Simulation summary

Ge₃Si₅ [Cm, monoclinic], neutral Ge on the Si site (site 1 of 5), Si-rich environment, 32 atoms per supercell
functional: DFT (PBEsol)
formation energy: -0.02 eV